Computed values

## tetragonal Rh (I4/mmm)
HSE12 results
density of states within about 0.2 eV of the Fermi level: 0.661 states/eV per atom
mean Fermi velocity: 11.75 10⁵ m/s

## tetragonal MoTaN (P4/nmm)
rev-vdW-DF2 results
density of states within about 0.2 eV of the Fermi level: 0.262 states/eV per atom

## rhombohedral Ni3RuLu2 (R-3m)
HSE06 hybrid DFT results
density of states within about 0.2 eV of the Fermi level: 0.691 states/eV per atom

## orthorhombic CuSr2O3 (Immm), +2.4% equibiaxial strain in (001)
optB88-vdW results
density of states within about 0.2 eV of the Fermi level: 0.121 states/eV per atom
energy relative to the unstrained cell: 9.100 meV/atom
mean in-plane stress, positive in tension: 4.049 GPa